Computed values

Compound & Symmetry & Method & Remark & Result & measured \\
\hline
Fr2I6KLu & Fm-3m & r2SCAN & - & orientationally averaged electronic relative permittivity ε_r,∞ 3.152; long-wavelength index of refraction (isotropic average) 1.775; optical birefringence (extraordinary minus ordinary) 0.000 & - \\
Ca4Ga2O13Sc4 & I-42m & r2SCAN & - & orientationally averaged electronic relative permittivity ε_r,∞ 2.963; long-wavelength index of refraction (isotropic average) 1.721; optical birefringence (extraordinary minus ordinary) -0.003 & - \\
chalcopyrite-type zinc germanium phosphide & - & PBEsol & doubtful & orientationally averaged electronic relative permittivity ε_r,∞ 12.24; long-wavelength index of refraction (isotropic average) 3.498 & electronic permittivity = 10.07 (chalcopyrite), refractive index = 3.14 (at 2300 nm) \\
KRbSe2Zn & Ima2 & PBEsol & - & orientationally averaged electronic relative permittivity ε_r,∞ 4.391; long-wavelength index of refraction (isotropic average) 2.095 & - \\
AsMg2Rb2Sb & P4mm & PBEsol & doubtful & orientationally averaged electronic relative permittivity ε_r,∞ 7.513; long-wavelength index of refraction (isotropic average) 2.741 & - \\
CdPb3SSe2Te & Cm & PBEsol & doubtful & orientationally averaged electronic relative permittivity ε_r,∞ 13.48; long-wavelength index of refraction (isotropic average) 3.672 & - \\
scandium tantalate & C2/c & PBEsol & - & orientationally averaged electronic relative permittivity ε_r,∞ 5.367; long-wavelength index of refraction (isotropic average) 2.317 & - \\
CsRbSrSe2O8 & R3m & PBEsol & - & orientationally averaged electronic relative permittivity ε_r,∞ 2.904; long-wavelength index of refraction (isotropic average) 1.704; optical birefringence (extraordinary minus ordinary) -0.018 & - \\